TiRu2RhAl2 (P4mm) was studied in AM05, where its density of states N(E) averaged over approximately E<sub>F</sub> ± 0.4 eV equals 0.408 states/eV per atom.
A neutral Mg-on-Ca antisite in CaMgCu (Pbcm) (24-atom cell) was studied in HSE06, where its density of states N(E) averaged over approximately E<sub>F</sub> ± 0.4 eV equals 0.402 states/eV per atom.